First-principles data

MACE-MPA-0 (machine-learned potential) run on GaAlNP in Pmc2_1 finished: B0 = 94 GPa
SevenNet-0 (machine-learned potential) run on HfMnAu4 in P4/mmm finished: B0 = 149 GPa
PET-MAD-S 1.6 (machine-learned potential) run on Al3InSbTe3 in Immm finished: B0 = 59 GPa
PBEsol run on Rb2RuI6 in Fm-3m finished: B0 = 15 GPa
PET-OMat-S (machine-learned potential) run on Mg3Sc4Ru in P4/mmm finished: B0 = 57 GPa
PBEsol run on Sc2Rh4ZnAgB in I4mm finished: B0 = 175 GPa
r²SCAN+rVV10 run on Pt2TeSCl4 in P1 finished: B0 = 25 GPa
PBEsol run on TaNbPd12Zn2 in I4/mmm finished: B0 = 202 GPa
r²SCAN run on CsRbH2Br3Cl in C2 finished: B0 = 12 GPa
PBEsol run on Y3CuAl5 in P-62m finished: B0 = 84 GPa
PBEsol run on Sc2IrCrO8 in Cmmm finished: B0 = 204 GPa
PET-MAD-S 1.6 (machine-learned potential) run on Ag4Sc4CdIn3Al4 in Immm finished: B0 = 76 GPa
r²SCAN run on Cd2HgZn3Te6 in P31m finished: B0 = 44 GPa
MACE-MPA-0 (machine-learned potential) run on BaPt2As2 in I4/mmm finished: B0 = 87 GPa
PBEsol run on Rb2SSe2 in Cmc21 finished: B0 = 14 GPa
PET-MAD-S 1.6+D3(BJ) (machine-learned potential) run on FrLuSe2 in R-3m finished: B0 = 35 GPa